DFT results

r²SCAN+rVV10 predicts that the reaction MoO2Cl2 → MoO2Cl* + Cl* at a full inhibitor layer of diethyl sulfide (bound by Et2S → C2H5S* + C2H5*; 2.2 per nm²) on clean (100) surface of TiN (surface cell area 1.78 nm²) (remark: its electronic state is in doubt) has a Bader charge of the reacting Ti atom at the transition state of 1.95 e, a Bader charge of the reacting Mo atom at the transition state of 2.19 e and a Bader charge of the reacting Cl atom at the transition state of -0.64 e.
r²SCAN+rVV10 predicts that the reaction O-H* + Ti(OiPr)4 → O-Ti(OiPr)3* + iPrOH (first ligand exchange) on amorphous HfO₂ with 6.7 OH groups per square nanometer (1.19 nm² supercell) (remark: crowded by its periodic images; one patch of a glass that a learned potential made) has a Bader charge of the reacting Ti atom at the transition state of 2.32 e.
r²SCAN+rVV10 gives the ligand transfer F* + SiCl2(CH3)2 → Cl* + SiFCl(CH3)2, which hands Cl to a top Ti atom (originally bonded to 4 O and 2 F) on fluorinated anatase TiO₂(101) with an F coverage of 10.3 nm⁻² (1.16 nm² supercell) a Bader charge of the reacting Ti atom at the transition state of 2.38 e, a Bader charge of the reacting F atom at the transition state of -0.78 e, a Bader charge of the reacting Si atom at the transition state of 2.95 e and a Bader charge of the reacting Cl atom at the transition state of -0.61 e.
r²SCAN+rVV10 predicts that the etch step (*N)2(*NH)TiF + HF(g) → (*N)2TiF2···*NH2 (HF adding across the Ti-N back bond (to *NH); Ti in place of the reacting Si atom) on β-Si₃N₄(0001) with a mixed termination of 6.0 NH₂ nm⁻² and 6.0 NH nm⁻² (cell area 1.50 nm²) (remark: charges from the smooth valence density) has a Bader charge of the reacting Ti atom at the transition state of 2.14 e, a Bader charge of the reacting N atom at the transition state of -1.73 e, a Bader charge of the reacting F atom at the transition state of -0.82 e and a Bader charge of the reacting H atom at the transition state of 0.76 e.
r²SCAN+rVV10 predicts that the reaction Hf(NEtMe)4 → Hf(NEtMe)3* + NEtMe* (with further changes of bonds; Hf(NEtMe)4 = tetrakis(ethylmethylamido)hafnium) on bare C54 TiSi₂(001) surface (surface cell area 1.57 nm²) (remark: other bonds change too; the saddle may be that of another motion; the slab has a lower form) has a Bader charge of the reacting Ti atom at the transition state of 1.40 e, a Bader charge of the reacting Hf atom at the transition state of 2.10 e and a Bader charge of the reacting N atom at the transition state of -1.21 e.
r²SCAN+rVV10 gives the reaction HfCl4 → HfCl3* + Cl* at a full inhibitor layer of butanethiol (bound by BuSH → C4H9S* + H*; 2.5 per nm²) on clean (100) surface of TiC (surface cell area 1.21 nm²) (remark: an unconfirmed saddle) a Bader charge of the reacting Ti atom at the transition state of 1.73 e, a Bader charge of the reacting C atom at the transition state of -1.76 e, a Bader charge of the reacting Hf atom at the transition state of 2.24 e and a Bader charge of the reacting Cl atom at the transition state of -0.74 e.
r²SCAN+rVV10 predicts that the reaction O-H* + Ti(NMe2)4 → O-Ti(NMe2)3* + HNMe2 (Ti(NMe2)4 = tetrakis(dimethylamido)titanium) on amorphous SiO₂ surface bearing 4.1 OH groups per nm² (surface cell area 1.45 nm²) (remark: an unconfirmed saddle; one patch of a glass that a learned potential made; the saddle may be that of another motion; the slab has a lower form) has a Bader charge of the reacting Ti atom at the transition state of 2.07 e and a Bader charge of the reacting N atom at the transition state of -1.18 e.
r²SCAN+rVV10 gives the etch step CF4(g) → CF2 (on 1 O) + 2 F (each on 1 Ti) (CF4 breaking its C-F bond) on bare tetragonal SrTiO3(001), TiO2-ended (1.21 nm² cell) a Bader charge of the reacting Ti atom at the transition state of 2.32 e, a Bader charge of the reacting O atom at the transition state of -1.15 e, a Bader charge of the reacting C atom at the transition state of 2.21 e and a Bader charge of the reacting F atom at the transition state of -0.58 e.
r²SCAN+rVV10 gives the reaction TiCl4 → TiCl3* + Cl* (dissociative adsorption) on Rh(111) clean surface (0.99 nm² supercell) (remark: r2SCAN+rVV10's magnetism here may be an artefact) a Bader charge of the reacting Ti atom at the transition state of 1.79 e and a Bader charge of the reacting Cl atom at the transition state of -0.48 e.